DFT results

Within rev-vdW-DF2, HCOO adsorbed on Mo(110) (in-plane cell area 1.12 nm²) is found to have a φ (coverage 0.9 nm⁻²) of 4.68 eV, an average Bader charge per adsorbate at a coverage of 0.9 nm⁻² of -1.27 e, a φ (coverage 2.7 nm⁻²) of 4.44 eV, an average Bader charge per adsorbate at a coverage of 2.7 nm⁻² of -1.28 e, a φ (coverage 3.6 nm⁻²) of 4.33 eV and an average Bader charge per adsorbate at a coverage of 3.6 nm⁻² of -1.28 e.
Within LAK on r²SCAN geometries, an O atom (bonded to 2 In and 2 Zn; 3.52 Å from the defect) at interstitial H (charge -1; as H on metal; nearest metals In at 2.0 Å, In at 2.0 Å, Zn at 2.8 Å, In at 2.9 Å and In at 3.8 Å) in amorphous In-Zn-O with In:Zn = 1:1 (remark: such values missed their lab check; a learned potential made the glass; usually not the lowest form at this charge) is found to have a C_Q(¹⁷O) of -1.51 MHz.
Within r²SCAN+rVV10, wurtzite AlN with 16.7% La on the cation sublattice ((0001) film, +1% biaxial strain, one Al<sub>40</sub>La<sub>8</sub>N<sub>48</sub> SQS) (remark: not checked against measurements) is found to have a low-frequency dielectric constant for E ⊥ c, clamped cell of 11.40 and a clamped static relative permittivity along the c axis of 13.24.
Within PBEsol, the band of the antisymmetric Mo-Cl stretch of Cl bonded to Mo (one mode per cell) at the reacting site after the step O-MoCl4* + NH3 → O-MoCl3(NH2)* + HCl (earlier: MoCl5 binds at O-H and loses Cl as HCl) on α-cristobalite SiO2(101) with 4.9 single silanols per nm² (1.6 nm² cell) (remark: such values missed their lab check in r2SCAN+rVV10; the product may have lower forms) is found to have a harmonic frequency of 414 cm-1.
Within RPBE ΔSCF on r²SCAN+rVV10 geometries, a C atom (bonded to H and 2 O) of intact adsorbed HCOOH on bare Rh(111) surface (areal coverage of 1.01 per square nanometer) (remark: not checked against measurements; at best metastable, as a reacted form is lower) is found to have an E<sub>B</sub>(C 1s) + φ(adsorbate-free surface) − E<sub>B</sub>(C 1s of gaseous HCOOH, site bonded to H and 2 O) of -3.18 eV.
An O atom (neighbours Ga at 1.82 Å (which has 3 O), Ga at 1.89 Å (4 O), In at 2.22 Å (5 O); 2.98 Å from the defect) at an O vacancy (charge +2; the missing O was bonded to 1 Ga and 2 Zn; nearest metals Ga at 2.5 Å, Zn at 2.8 Å, Zn at 2.9 Å, In at 3.0 Å and Ga at 3.7 Å) in amorphous InGaZnO<sub>4</sub> with a low mass density of 4.75 g cm⁻³ was studied in LAK with a full core hole on r²SCAN geometries (remark: such values missed their lab check; a learned potential made the glass), where its oxygen K-edge absorption threshold shift ΔE relative to the same atom in the absence of the defect equals -0.18 eV and its ΔE<sub>centroid</sub> (O K-edge XAS, relative to the same atom without the defect) equals 0.03 eV.
Within harmonic transition-state theory on rev-vdW-DF2, the reaction Ru(dmbd)(CO)3* → Ru(CH3C(CH)C(CH2)CH3)(CO)3* + H* on Ru/Si-terminated CsCl-type RuSi(110) precovered with 1.2 dmbd per nm² (1.7 nm² cell, dmbd: 2,3-dimethylbutadiene) (remark: this method missed its lab check on clean surfaces' barriers; may be too fast, as any rise to the separated fragments isn't counted) is found to have a log10 of the forward rate coefficient in s⁻¹ at 200 °C of 2.4, a log10 of the forward rate coefficient in s⁻¹ at 300 °C of 4.2, a log10 of the forward rate coefficient in s⁻¹ at 400 °C of 5.5 and a decadic logarithm of the reactive sticking coefficient at 300 °C in the absence of blocking by the layer of -7.3.
Within r²SCAN, wurtzite GaN with In on 8.33% of the cation sites ((0001) film at +3% biaxial strain, one quasi-random Ga44In4N48 cell, single domain) (remark: not checked against measurements) is found to have a piezoelectric modulus e<sub>33</sub> of 1.15 C m⁻², a piezoelectric modulus e<sub>31</sub> of -0.14 C m⁻², a piezoelectric modulus e<sub>15</sub> of -0.13 C m⁻² and a clamped-film piezoelectric coefficient e<sub>31</sub>,f of -0.44 C m⁻².
the gas-phase ion-pair formation e⁻ + GeHF → GeH⁺ + F⁻ + e⁻ was studied in B2GP-PLYP-D3(BJ)//ωB97X-D3(BJ) (remark: not checked against measurements), where its minimum energy thermochemically required for the reaction at 0 K equals 9.64 eV.
gaseous Ta(NMe2)5 (name: pentakis(dimethylamido)tantalum (PDMAT)) was studied in binary-encounter-Bethe (BEB) theory on Hartree-Fock orbitals with an ωB97M-V threshold (remark: not checked against measurements; Hartree-Fock's electronic state may differ from DFT's), where its σ<sub>max</sub> (total electron-impact ionization) equals 43.4 Å² and its electron energy E<sub>max</sub> at peak ionization cross section equals 76 eV.
Within HSE06 (relaxed in HSE06) + transition-state theory with r²SCAN prefactors, a H<sub>2</sub>_i molecule in a-In-Ga-Zn-O at an In:Ga:Zn atomic ratio of 1:3:2 (mean over sites next to voids) (remark: a learned potential made the glass; not checked against measurements) is found to have a log10 of the lowest-barrier hop rate per second, H<sub>2</sub> → H on metal + hydroxyl, charge 0, 100 °C of 2.4, a log10 of the lowest-barrier hop rate per second, H<sub>2</sub> → H on metal + hydroxyl, charge 0, 250 °C of 5.1 and a log10 of the lowest-barrier hop rate per second, H<sub>2</sub> → H on metal + hydroxyl, charge 0, 400 °C of 6.6.
Within r²SCAN+rVV10, a freestanding (-101)-oriented monoclinic HfO<sub>2</sub> (P21/c) thin film with a thickness of 8 cation layers (surface loading of 3 NH<sub>3</sub> for every 35 Å² of each face) (remark: not checked against measurements; some molecules are loosely bound and turn easily; sensitive to the arrangement of H) is found to have a layer-resolved ECoN, cation layer 1 from the higher-E<sub>vac</sub> surface of 6.2, a layer-resolved ECoN, cation layer 2 from the higher-E<sub>vac</sub> surface of 6.8, a layer-resolved ECoN, cation layer 3 from the higher-E<sub>vac</sub> surface of 6.7, a layer-resolved ECoN, cation layer 4 from the higher-E<sub>vac</sub> surface of 6.7, a layer-resolved ECoN, cation layer 5 from the higher-E<sub>vac</sub> surface of 6.8 and a layer-resolved ECoN, cation layer 6 from the higher-E<sub>vac</sub> surface of 6.7.